DFT results

Within RPBE//rev-vdW-DF2, the reaction CHOH* → COH* + H* on Si/Ti-terminated Ti5Si3(0001) (remark: its magnetic state may differ from rev-vdW-DF2's; the program warned about an electronic state; the saddle is mainly another motion than the bond's breaking) is found to have an energy barrier for the surface reaction from the adsorbed initial state of 0.90 eV.
HCOOH* → CHOH* + O* on EtCp-precovered Ru(0001) (1.9 EtCp/nm²) (1.59 nm² cell) was studied in optB88-vdW//rev-vdW-DF2 (remark: the same calculation in rev-vdW-DF2 missed its lab check on clean surfaces' barriers; any barrier to entering the layer is left out), where its transition-state energy relative to the gas-phase reactant equals -0.07 eV.
fluorine substituting for oxygen in amorphous indium gallium zinc oxide (In:Ga:Zn = 2:1:1) (at an O site originally bonded to Ga at 1.87 Å, In at 2.10 Å, In at 2.25 Å) was studied in DD-PBE0 (remark: a learned potential made the glass; not checked against measurements; one site in one model), where its (+/−) transition level below the conduction band equals -0.63 eV.
adsorbed SiFI on the Si termination of C49-TiSi<sub>2</sub>(021) (indexed with a < c < b) was studied in rev-vdW-DF2 (remark: this method missed its lab check), where its formation energy relative to HF(g), SiH<sub>4</sub>(g), HI(g) and H<sub>2</sub>(g) equals -2.71 eV.
Within r2SCAN+rVV10, the reaction SiH3Cl(g) → SiH3* + Cl* (dissociative adsorption) at the two atoms of one dimer (bare Ge and bare Ge) on otherwise H-terminated Si(001)-(2×1) (2.36 nm² cell) is found to have a ΔZPE‡ (transition state minus adsorbed state) of -0.01 eV, a zero-point vibrational energy (ZPVE) correction to the TS energy, relative to the separated reactants of 0.01 eV, a ZPE contribution to the adsorption energy of the precursor state before reaction of 0.02 eV and a change in zero-point energy from the separated reactants to the product of 0.01 eV.
Within r2SCAN ΔSCF on r2SCAN+rVV10 geometries, a C atom (in C6H18HfN3; bonded to 3 H and N; one of 6 alike) of the adsorbed product of the step O-H* + Hf(NMe2)4 → O-Hf(NMe2)3* + HNMe2 on TiN(111) with a complete O monolayer at the would-be N positions and 1/3 ML of H bound to O (coverage 1.08 per nm²) (remark: its lab check passed, but had no case like this; an idealized termination; the product may have lower forms; the hole is probably overscreened in this small cell) is found to have a C 1s core-electron binding energy (CEBE) from E<sub>F</sub> on a scale anchored to one measured line of 286.32 eV.
HF-induced Si–Si bond scission in the silicon model cluster SiHF<sub>2</sub>–SiH<sub>3</sub> in the aqueous phase (3 further explicit waters, etchant at 1 mol/L, associative path) was studied in r2SCAN-D4/SMD//B3LYP-D4 (remark: this method missed its lab check), where its activation free energy at 25 °C (largest rise from the reactants or any earlier minimum) equals 69.1 kJ/mol and its log10 of the per-bond transition state theory rate in s⁻¹ at 25 °C in 1 M etchant equals 0.7.
CCHCC adsorbed on Al/Co-terminated CoAl(110) was studied in RPBE//rev-vdW-DF2 (remark: the same calculation in rev-vdW-DF2 missed its lab check), where its E<sub>form</sub> using CH<sub>4</sub> gas and H<sub>2</sub> gas as references equals 6.61 eV.
O interstitial in amorphous InGaZnO<sub>4</sub> (cooling rate 3 K/ps) was studied in HISS (remark: a learned potential made the glass; not checked against measurements, and a related check on crystals missed), where its site-to-site standard deviation of the 0/-2 thermodynamic transition level equals 0.21 eV and its standard deviation of ε(0/-2) − E<sub>VBM</sub> across sites equals 0.19 eV.
the gas-phase reaction Al(iPr-amd)I2 → Al(iPr-amd)I + I (iPr-amd: N,N'-diisopropylacetamidinate) was studied in a collision-limit estimate on PBE0-D3(BJ) with Lindemann falloff (remark: not checked against measurements), where its log10 of the upper limit to the rate constant in s⁻¹ at 300 °C in 100 Pa of N<sub>2</sub> equals -15.5.
sulfur at the asymmetric Σ9 (111)/(-1-15)[1-10] tilt boundary in face-centered cubic copper (substituting for Cu 1.6 Å from the boundary plane, one solute atom per 1.00 nm²) was studied in r2SCAN (remark: this method missed its lab check), where its energy change on moving the solute from a substitutional site in bulk Cu to the segregation site equals -0.42 eV.
the oxidative addition of CH<sub>3</sub>CH<sub>2</sub>I to Ir(acac)(CO) to form Ir(C<sub>2</sub>H<sub>5</sub>)(acac)I(CO) in the gas phase (acac: acetylacetonate) was studied in r2SCAN-D4//ωB97X-D3(BJ) (remark: the same calculation in ωB97M-V missed its lab check on activation energies; backside and radical paths weren't searched), where its activation enthalpy ΔH‡ at 298 K for the singlet pathway from isolated reactants equals -70.1 kJ/mol.
Within scalar-relativistic r2SCAN, an isolated neutral O–In atom pair (lowest electronic state found) is found to have a highest occupied molecular orbital energy at a separation of 0.5 Å of -2.09 eV, a highest occupied molecular orbital energy at a separation of 0.6 Å of -3.25 eV, a highest occupied molecular orbital energy at a separation of 0.7 Å of -1.83 eV, a highest occupied molecular orbital energy at a separation of 0.8 Å of -2.02 eV, a highest occupied molecular orbital energy at a separation of 0.9 Å of -2.12 eV and a highest occupied molecular orbital energy at a separation of 1 Å of -1.92 eV.
Within DD-r2SCAN, hafnium-site ruthenium (Ru<sub>Hf</sub>) in m-HfO<sub>2</sub> (in its lowest form at each charge) (remark: the supercell may bias an open shell's anisotropy; not checked against measurements) is found to have a lowest principal value of the elastic dipole tensor for q = -1, E<sub>F</sub> = E<sub>VBM</sub> (positive = expansive) of -5.9 eV, an intermediate principal value of the elastic dipole tensor (positive = expansive) for charge state -1, Fermi level at the VBM of 0.8 eV and a most positive principal value of the elastic dipole tensor for charge state -1, Fermi level pinned at the VBM (positive for an expansive defect) of 4.4 eV.
The band of the O-H stretch of hydrogen-bonded OH bonded to Ga (2 modes per cell) on hydroxylated β-Ga2O3(010), with 5.8 terminal OH and 5.8 bridging OH per nm² (1.4 nm² cell) was studied in PBEsol (remark: not checked against measurements), where its infrared intensity per cell for polarization perpendicular to the surface equals 21 km/mol.
the reaction CH3CH(CH3)NC(CH3)O* → CH3CH(CH2)NC(CH3)O* + H* on Co(0001) was studied in rev-vdW-DF2 (remark: not checked against measurements), where its Δ<sub>r</sub>E for separately adsorbed species equals -0.04 eV.